DFT results

ordered YHf0.5Zr0.5Sb (#71) was studied in r2SCAN meta-GGA, where its theoretical density equals 7.582 g/cm^3, its average nearest-neighbor distance equals 3.060 Å, its average bond length from Zr to its 8 closest atoms equals 3.041 Å and its average bond length from Hf to its 8 closest atoms equals 3.035 Å.

Within r2SCAN meta-GGA, CaPt2GaGe (#107) is found to have a theoretical density of 10.21 g/cm^3, an average nearest-neighbor distance of 2.651 Å, a unit-cell edge length a of 4.233 Å, a c-axis lattice parameter of 10.40 Å and a mean Pt-site bond distance (CN = 4) of 2.505 Å.

silver indium disulfide (#156) was studied in r2SCAN meta-GGA, where its theoretical density equals 5.498 g/cm^3, its average nearest-neighbor distance equals 2.530 Å, its unit-cell edge length a equals 3.808 Å, its c-axis lattice parameter equals 6.896 Å and its mean In-site bond distance (CN = 6) equals 2.645 Å. In the lab, AgInS2 (chalcopyrite, I-42d) shows a density of 5 g/cm³ (X-ray).

Within r2SCAN meta-GGA, Na2LiNb3O6 (#8) is found to have a theoretical density of 5.568 g/cm^3, an average nearest-neighbor distance of 2.152 Å, a unit-cell edge length a of 5.086 Å, a lattice parameter b of 8.809 Å, a c-axis lattice parameter of 5.939 Å and an angle β between the conventional lattice vectors a and c of 106.6 °.

Within r2SCAN+rVV10, ordered SnCdSe0.5Te1.5 (#160) is found to have a theoretical density of 6.768 g/cm^3, an average nearest-neighbor distance of 3.005 Å, a unit-cell edge length a of 4.333 Å, a c-axis lattice parameter of 41.83 Å and a mean Cd-site bond distance (CN = 6) of 2.998 Å.

Within r2SCAN meta-GGA, SnCdS2 (#166) is found to have a theoretical density of 5.451 g/cm^3, an average nearest-neighbor distance of 2.791 Å, a unit-cell edge length a of 4.006 Å, a c-axis lattice parameter of 19.42 Å and a mean Cd-site bond distance (CN = 12) of 3.368 Å.

Within HSE06 hybrid DFT, ScGe2SbSeS4 (#8) is found to have a theoretical density of 3.953 g/cm^3, an average nearest-neighbor distance of 2.461 Å, a unit-cell edge length a of 12.47 Å, a lattice parameter b of 5.460 Å, a c-axis lattice parameter of 8.739 Å and an angle β between the conventional lattice vectors a and c of 132.8 °.

Within r2SCAN meta-GGA, Ta3Ge2Sn (#156) is found to have a theoretical density of 10.56 g/cm^3, an average nearest-neighbor distance of 2.703 Å, a unit-cell edge length a of 4.384 Å, a c-axis lattice parameter of 15.24 Å and a mean Ta-site bond distance (CN = 4) of 2.721 Å.